First-principles data

[transition-state theory on optB88-vdW//r2SCAN+rVV10 (no better than guessing on published processes)] bare Ru(0001) versus methylated amorphous SiO2 (a model of SiOCH), with 2.8 Si-CH3 and 1.4 OH per nm², initial uptake of tetrakis(dimethylamido)titanium with no inhibitor, precursor at 10 Pa (remark: r2SCAN+rVV10 missed its lab check on sticking probabilities; first steps on ideal surfaces, not a film's selectivity; one patch of a glass that a learned potential made; the slab may have a lower form; this approach missed its lab check on selectivity; uptake on Ru(0001) may be too high; uptake on SiOCH may be too high): log10 of the uptake rate on Ru(0001) over that on SiOCH (150 °C) = 0.0, log10 of the uptake rate on Ru(0001) over that on SiOCH (250 °C) = 0.0, log10 of the uptake rate on Ru(0001) over that on SiOCH (350 °C) = 0.0